DFT results

Within HSE06, the Bi–vacancy pair (E center) in diamond-cubic germanium (at the measured lattice, charge -2, spin 1/2, about Cs symmetry, nucleus: Ge with 4 Ge at 2.45 to 2.46 Å, 4.26 Å from the atom with the most spin, mean of 2 alike) (remark: probably depends on the cell's size; sensitive to the k-mesh; the isotropic part lacks core polarization) is found to have a principal HFCC A(⁷³Ge), smallest in magnitude of -2.78 MHz, an intermediate-magnitude principal value of the ⁷³Ge hyperfine tensor of -2.84 MHz and a largest-magnitude principal value of the ⁷³Ge hyperfine tensor of -6.13 MHz. Within HSE06, Ge on Al's site next to a vacancy of Al in wurtzite AlN (P63mc) (charge -1, spin 1/2, about Cs symmetry, nucleus: Ge with 4 N at 1.79 to 1.91 Å, part of the defect, 4.9 Å from the atom with the most spin) (remark: the isotropic part lacks core polarization) is found to have a principal HFCC A(⁷³Ge), smallest in magnitude of 0.01 MHz, an intermediate-magnitude principal value of the ⁷³Ge hyperfine tensor of 0.03 MHz and a largest-magnitude principal value of the ⁷³Ge hyperfine tensor of -0.15 MHz. Within HSE06, the complex formed by Hf on the Ge site and P on the Ge site in hexagonal germanium(IV) oxide (charge 0, spin 1/2, about C1 symmetry, nucleus: Ge with 3 O at 1.77 to 1.79 Å, with the most spin) (remark: this charge is never the stable one; the isotropic part lacks core polarization) is found to have a principal HFCC A(⁷³Ge), smallest in magnitude of -813 MHz, an intermediate-magnitude principal value of the ⁷³Ge hyperfine tensor of -814 MHz and a largest-magnitude principal value of the ⁷³Ge hyperfine tensor of -873 MHz. Fe on the Si site in zincblende SiGe (an ordered alloy, charge -1, spin 5/2, about Td symmetry, nucleus: Ge with 3 Si at 2.39 Å and 1 Fe at 2.43 Å, 2.43 Å from the atom with the most spin, mean of 4 alike) was studied in HSE06 (remark: the ground state is unsure; the isotropic part lacks core polarization), where its principal HFCC A(⁷³Ge), smallest in magnitude equals -5.17 MHz, its intermediate-magnitude principal value of the ⁷³Ge hyperfine tensor equals -5.17 MHz and its largest-magnitude principal value of the ⁷³Ge hyperfine tensor equals -7.78 MHz.